DFT results

Q: What does r²SCAN+U give for FeOF (space group P6̄m2, hexagonal)?
A: The crystallographic density D_x is 4.08 g/cm^3.
Experimentally, FeOF (rutile, P42/mnm) has a density of 4.53 g/cm³ (directly observed density).

Task: estimate the r²SCAN result for Pb₅Pd₃Na₇ (space group P31m, trigonal).
Answer: crystallographic density D_x 6.23 g/cm^3, cohesive energy per atom 2.50 eV/atom and density of states at the Fermi energy 0.72 per eV per atom

Task: estimate the r²SCAN result for La3CO2I3 (space group P-1).
Answer: cell volume per atom 29 Å³ per atom

Q: What does HSE06 give for AgMn₂Li₄As₃ (space group Imm2, orthorhombic)?
A: The total magnetic moment per atom is 0.0 μ_B/atom.

Task: estimate the HSE06 result for Li₃Al₂P₃O₁₂ (space group C2, monoclinic).
Answer: calculated smallest direct gap 6.78 eV

Task: estimate the r²SCAN result for InCuPt₂ (space group P4/mmm, tetragonal).
Answer: crystallographic density D_x 15.31 g/cm^3, formation energy with respect to competing phases 9 meV/atom, cohesive energy per atom 4.84 eV/atom and density of states at the Fermi energy 0.26 per eV per atom

Task: estimate the r²SCAN+rVV10 result for TbS2 (space group P4/nmm).
Answer: crystallographic density D_x 6.27 g/cm^3, formation energy with respect to competing phases 65 meV/atom and density of states at the Fermi energy 0.14 per eV per atom

Q: What does HSE06 give for PtMg₃O₅ (space group C2/m, monoclinic)?
A: The calculated electronic band gap is 3.9 eV.

Task: estimate the HSE06 result for MgTh2N3I (space group P-3m1).
Answer: calculated electronic band gap 2.7 eV

Q: What does r²SCAN+U give for WMnLiCl₆ (space group R3, rhombohedral)?
A: The crystallographic density D_x is 3.69 g/cm^3.

Task: estimate the r²SCAN result for M'-type TaTmO₄ (remark: 4f moments left out).
Answer: total magnetic moment per atom 0.0 μ_B/atom

Q: What does r²SCAN give for Al₆AuNiY₂ (space group P4mm, tetragonal)?
A: The shear modulus is 48.4 GPa and the Young modulus is 125 GPa.

Q: What does r²SCANh give for Cs₂PtAu₂C₄N₄ (space group P1̄, triclinic)?
A: The total magnetic moment per atom is 0.0 μ_B/atom.

Q: What does r²SCAN give for OsZrB (space group P6̄2m, hexagonal)?
A: The ΔE_f is -0.7 eV/atom.

Task: estimate the r²SCAN result for MgErF₅ (space group Immm, orthorhombic).
Answer: ΔE_f -4.2 eV/atom

Q: What does r²SCAN give for Hf₂AsTe (space group R3m, rhombohedral)?
A: The crystallographic density D_x is 10.53 g/cm^3, the cohesive energy per atom is 5.25 eV/atom and the density of states at the Fermi energy is 0.75 per eV per atom.